We ran r2SCAN on a Pt$_{8}$In(100) slab (I4/mmm) (film 4.2 angstroms in thickness) and found that its avg. NN distance r$_{NN}$ is 2.665 angstrom, its slab thickness d between the centres of the outermost atoms is 2.646 angstrom and its shortest interatomic distance d$_{min}$ is 2.633 angstrom.
We ran r2SCAN on a BaPtGa(001) slab (P2$_{1}$3) (film 6.8 angstroms in thickness) and found that its avg. NN distance r$_{NN}$ is 2.624 angstrom, its slab thickness d between the centres of the outermost atoms is 5.305 angstrom and its shortest interatomic distance d$_{min}$ is 2.386 angstrom.